First-principles data

elementary step RuO4* → RuO3* + O* on the Al termination of RuAl(100) at 16.7 nm⁻² H precoverage, 1.07 nm² surface supercell
functional: rev-vdW-DF2
remark: this method missed its lab check on clean surfaces' barriers; the saddle has no imaginary mode on a rigid slab; the surface itself rearranges; the layer rearranges into a higher form than its reference, and a lower one may exist
energy of the activated complex relative to the reactant in the gas phase: -6.40 eV
ETS(covered) − ETS(clean), both relative to the gas phase: 0.73 eV

hydroxylated monoclinic ZrO2 (-111) facet with 4.5 μ-OH groups per nm², C atom (in C12H33HfN4; bonded to 3 H and N; one of 4 alike) of reacted Hf(NEtMe)4 (turned into C12H33HfN4 (with H from the slab, on O and Zr)), coverage 0.75 × 10¹⁴ cm⁻²
functional: PBEsol ΔSCF on r2SCAN+rVV10 geometries
remark: not checked against measurements; other products may be lower
core-level C 1s binding-energy shift relative to C bonded to 3 H and N in gaseous Hf(NEtMe)4, a mean over 4 such atoms: -0.53 eV

4H-SiC (P63mc), B on C's site next to B on Si's site, 4H polytype, charge 0, on the C site with 4 Si at 1.89 Å and the Si site with 4 C at 1.89 to 1.90 Å, atom: C with 1 B at 1.64 Å and 3 Si at 1.92 to 1.93 Å, 1.6 Å from the defect
functional: r2SCAN
C Bader charge q (ground state): -2.58 e
defect-induced change in the Bader charge on carbon: 0.15 e

polar orthorhombic Hf0.5Zr0.5O2 (space group Pca2_1) with 3.12% of the cations replaced by Ba and 6.25% by Ta, unstressed, one Zr15Hf14Ta2BaO64 SQS, uniform polarization inversion, SA-type oxygen displacement across the cation planes, Pbcm structure on the path
functional: HSE06 on r2SCAN+rVV10 geometries
remark: not checked against measurements
energy barrier to polarisation reversal, ΔEb: 158.0 meV per formula unit

diffusion of the O self-interstitial along the Σ13 (510)[001] symmetric tilt grain boundary in rock-salt MgO, charge -2
functional: PBEsol
remark: the same calculation in r2SCAN missed its lab check; no finite-size charge correction; a carrier is delocalized, so it depends on the cell's size; not relaxed in its magnetic state; may depend on the cell's width
barrier height for diffusive migration along [1-50]: 4.71 eV
migration barrier along the easiest direction, referenced to bulk: 0.12 eV

alpha-quartz silica, H–P defect pair (H_i–P_Si), spin state with total moment 1 μB for defect charge -1 and 0 μB for defect charge -2, metastable form of the defect at charge -1
functional: HSE06 + one-dimensional multiphonon theory
remark: one charge is never the lowest (negative U); the pair isn't bound at some charges; the repulsion is overstated; such values missed their lab check badly, and real capture can be far faster
direct multiphonon electron capture cross-section at room temperature, charge state -1: 2.7e-23 cm²
direct multiphonon electron capture cross-section at 450 K, charge state -1: 2.8e-22 cm²
electron capture coefficient Cn at room temperature by direct multiphonon capture, initial charge state -1: 4.5e-16 cm³/s
thermal activation energy of σn near 300 K, electron capture at q = -1: 0.15 eV

bare Ru(0001), band of the rock of CH3 bonded to C (4 modes per cell) at the reacting site after the step ZnEt* → Zn* + Et* (earlier: ZnEt2 dissociates at its bond to Et), 1.0 nm² cell
functional: rev-vdW-DF2
remark: such values missed their lab check in r2SCAN+rVV10; the product may have lower forms
harmonic vibrational frequency (intensity-weighted average): 974 cm-1

reaction Co(iPr-amd)2* → Co(iPr-amd)* + iPr-amd* on Si-terminated CoSi2(111) precovered with 4.0 I per nm², 1.49 nm² cell, iPr-amd: N,N'-diisopropylacetamidinate
functional: harmonic transition-state theory on optB88-vdW//rev-vdW-DF2
remark: the same calculation in rev-vdW-DF2 missed its lab check on clean surfaces' barriers; a lower path may have been missed; any barrier to entering the layer is left out; may be too fast, as any rise to the separated fragments isn't counted
log10(sr) at 300 °C, with sr the reactive sticking coefficient without blocking by the layer: -6.5

amorphous InGaZnO4 with 6.9 OH/nm², band of the Zn-O stretch of O bonded to Al and two Zn (2 modes per cell) at the reacting site after the step O-H* + O-AlCl2* → (O)2AlCl* + HCl (earlier: AlCl3 monomer binds at O-H and loses Cl as HCl), 1.2 nm² supercell
functional: PBEsol
remark: one small patch, and a learned potential made the glass; other bonds also changed, which the equation doesn't show; the product may have lower forms
average bond length for the stretching mode: 1.926 Å

w-aluminum nitride, N–Ga defect pair (N_i–Ga_Al), charge -3, C1 but nearly Cs symmetry, atom: the defect's N, with 5 Al as neighbours
functional: r2SCAN
on-site IFC along the stiffest principal axis (rest of the lattice fixed): 33.4 eV/Å²
on-site force constant along the intermediate principal axis (all other atoms fixed): 19.5 eV/Å²
on-site IFC (softest axis, other atoms fixed): 17.8 eV/Å²

adsorbate-free Co(0001) surface, ordered monolayer of the carboxylic acid C8H8O2 (R-COOH → RCOO* + ½ H2, R = benzyl), 3.81 × 10¹⁴ molecules/cm², 2 per cell
functional: rev-vdW-DF2
remark: not checked against measurements; uncertain by about 0.2 μB
ΔM_spin of the FM slab upon adsorption: -0.1 μB per molecule

aqueous oxidation of the Si-Sb bond of SiH2(OH)-SbH2 (a cluster model of antimony-doped silicon) by H2O2 with NH3, +3 explicit H2O, [preassociated etchant] = 1 M, stepwise oxidation
functional: r2SCAN-D4/SMD//B3LYP-D4
remark: this method missed its lab check
overall free-energy barrier ΔG‡ (25 °C, largest climb from the reactants or any earlier minimum): 42.1 kJ/mol
log10 of the per-bond transition state theory rate in s⁻¹ at 25 °C with 1 M preformed etchant complex: 5.4